When carbon replacing nitrogen (CN) in HfN [P63/mmc] (substituted fraction x = 1/16) is calculated with r²SCAN+SOC, the electronic density of states near the Fermi level (within about 0.4 eV) is 0.164 states/eV per atom.
When the AgPd3(1 1 1) surface [Pm-3m] (11.3 Å thin film) is calculated with HSE06 (remark: doubtful: it includes the strain energy of another functional's geometry), the surface energy σ is 1.18 J m⁻².
We ran vdW-DF3-opt1 on the neutral zinc vacancy (VZn) in ZnAg2La [R-3m] (periodic cell with 32 atoms) and found that its electronic density of states near the Fermi level (within about 0.4 eV) is 0.667 states/eV per atom.
Experimentally, TiO2 (rutile, P42/mnm) has a mean surface energy of 2.2 J/m² (surface enthalpy). We ran LDA on the (010) surface of baddeleyite-type TiO2 [P21/c] (9.7 Å film) (remark: doubtful: it includes the strain energy of another functional's geometry) and found that its surface energy σ is 2.53 J m⁻².
When tungsten replacing niobium (WNb) in NbGe2 [P6422] (substituted fraction x = 1/9) is calculated with r2SCAN, the electronic density of states near the Fermi level (within about 0.4 eV) is 0.330 states/eV per atom.
When AgAuTiMg [F-43m] is calculated with HSE06, the electronic density of states near the Fermi level (within about 0.4 eV) is 0.465 states/eV per atom.
When molybdenum replacing zirconium (MoZr) in AuRh2Zr2 [P4/mbm] (substituted fraction x = 1/12) is calculated with MS1, the electronic density of states near the Fermi level (within about 0.4 eV) is 0.648 states/eV per atom.
We ran PBEsol on the CsO4Br(0 0 1) surface [I41/amd] (7.4 Å thin film) and found that its calculated bandgap energy is 3.57 eV.
We ran PBEsol on Au6Pd2Cr [C2/m] (remark: not the ground state; without LO-TO splitting) and found that its highest phonon wavenumber at q = 0 (without LO–TO splitting) is 207 cm-1.
We ran r²SCAN+rVV10 on the (100) surface of K2LiScCl6 [I4/m] (13.8 Å film) and found that its E_vac − E_CBM is 3.68 eV.
When WSrO4 [P2/c] is calculated with PBEsol, the minimum distance between any two atoms is 1.780 Å.
When the neutral palladium vacancy (Vac_Pd) (14-fold site) in Pd4V3 [P6/mmm] (supercell of 28 atoms, under palladium-rich conditions) is calculated with HSE06 (remark: doubtful: it includes the strain energy of another functional's geometry), the defect formation enthalpy ΔH_f is 2.40 eV.
When the (001) surface of PdHg [P213] (13.0 Å film) is calculated with HSE12, the workfunction is 4.39 eV.
When Mo2WTaGe4Si4 [Imm2] is calculated with PBEsol, the average volume per atom is 14.3 Å3/atom.
When RhSe2O8 [C2/m] is calculated with vdW-DF, the magnetic moment per atom is 0.09 Bohr magnetons per atom.
When phosphorus replacing sulfur (PS) in AgYSSe [R-3m] (substituted fraction x = 1/8) is calculated with PBEsol0 (remark: doubtful), the calculated max. energy gap near E_F is 1.371 eV.
We ran rMS-RPBEl on the neutral nickel vacancy (VNi) (site 1 of 4) in InNi8Ca3 [R3m] (periodic cell with 36 atoms) and found that its electronic density of states near the Fermi level (within about 0.4 eV) is 0.858 states/eV per atom.
We ran LDA on neutral antisite antimony on the gallium sublattice (SbGa) (site 3 of 7) in ordered Ga0.875Al0.125As0.875Sb0.125 [R3m] (periodic cell with 48 atoms) (remark: doubtful) and found that its total spin moment per cell is 0.231 μ_B and its largest local magnetic moment (spin contribution) is 0.050 μ_B.
When sulfur replacing oxygen (S_O) (next to 4 V) in V2Si2O7 [Fd-3m] (substituted fraction x = 1/28) is calculated with r²SCAN+rVV10, the total spin moment per cell is 16 μ_B and the largest local magnetic moment (spin contribution) is 1.577 μ_B.
We ran HSE06 on the TiNaCs2Br6(1 1 0) surface [Fm-3m] (15.4 Å thin film) and found that its calculated bandgap energy is 2.19 eV.
As measured, S (Fddd) has a band gap of 2.6 eV (300 K). We ran evGW0@r²SCAN on S [P3221] and found that its calculated max. energy gap near E_F is 3.668 eV and its calculated energy gap between occupied and unoccupied states is 3.668 eV.
We ran BEEF-vdW on the (101) surface of Pt5PdZn4 [P4/mmm] (11.1 Å film) and found that its calculated bandgap energy is 0.00 eV.
We ran SevenNet-l3i5 (machine-learned potential) on La4HfAs5 [I4] and found that its average volume per atom is 27.4 Å3/atom.
When ordered Ta0.75Nb0.25P [Imm2] is calculated with LDA, the calculated bandgap energy is 0.00 eV.
When neutral antisite yttrium on the indium sublattice (YIn) in a sheet of InYI6 (periodic cell with 32 atoms) is calculated with HSE06, the E_vac − E_CBM is 4.38 eV.
When a neutral interstitial boron atom (B_i) in YbSi3 [I4/mmm] (supercell of 64 atoms, under ytterbium-rich conditions) is calculated with SG4 (remark: doubtful: it includes the strain energy of another functional's geometry), the defect formation enthalpy ΔH_f is 1.66 eV.
We ran r2SCAN on the neutral sodium vacancy (VNa) in ZrAu3NaTe4 [P-43m] (supercell size: 36 atoms, reference: pure elements) (remark: doubtful) and found that its defect formation enthalpy ΔH_f is 1.58 eV.
When the (100) surface of FeCoNi3 [I4mm] (3.7 Å film) is calculated with r2SCAN, the magnetic moment per atom is 1.50 Bohr magnetons per atom.
When silicon replacing indium (SiIn) in ordered In0.25Ga0.75As [P3m1] (substituted fraction x = 1/4) is calculated with BEEF-vdW (remark: doubtful: it includes the strain energy of another functional's geometry), the substitutional energy is 0.73 eV.
When a neutral interstitial oxygen atom (O_i) in Al2CrHf3C2 [P3m1] (periodic cell with 32 atoms) is calculated with HSE06, the total spin moment per cell is 9.075 μ_B and the largest local magnetic moment (spin contribution) is 2.520 μ_B.
We ran r2SCAN on a (110) film of Au5Y4La (slab thickness of about 10 Å) (remark: doubtful) and found that its electronic density of states near the Fermi level (within about 0.2 eV) is 0.874 states/eV per atom.
We ran r2SCAN on lithium replacing platinum (LiPt) in MnP-type PtSi (substituted fraction x = 1/16) and found that its electronic density of states near the Fermi level (within about 0.4 eV) is 0.236 states/eV per atom.